Simulation summary

DFT (PBEsol) predicts that Rb2SnBrCl5 (I4mm) has an electron band mass of 0.44 m_e.
DFT (PBEsol) gives InGa2N3 (Cmc2_1) an electron band mass of 0.11 m_e.
DFT-LDA gives a sheet of 3R-MoS2 (R3m) (1 layer) an electron band mass of 0.46 m_e.
DFT (PBE) gives InPbI3 (Cmcm) an electron band mass of 0.37 m_e.
GLLB-SC gives a freestanding sheet of Mo2S3Se (Cm) (1 monolayer) an electron band mass of 0.50 m_e.
DFT (PBEsol) predicts that CaCdSn2O6 (R3) has an electron band mass of 0.25 m_e.
AM05 gives CaBi2O6 (Pmn2_1) an electron band mass of 1.01 m_e.
WC gives SrAlInS4 (Ama2) an electron band mass of 0.34 m_e.
DFT (PBEsol) predicts that InGaAl2O6 (R3) has an electron band mass of 0.27 m_e.
In experiments on GaSe (phase not stated), the electron mass is 0.5 m_e (in the basal plane, indirect-gap conduction band minimum). GLLB-SC predicts that delta-GaSe has an electron band mass of 0.14 m_e.
DFT (PBE) gives Al3PAs2 (P3m1) an electron band mass of 0.33 m_e.
r²SCAN+rVV10 predicts that AlGa3Te2SeS (P3m1) (remark: doubtful) has an electron band mass of 0.18 m_e.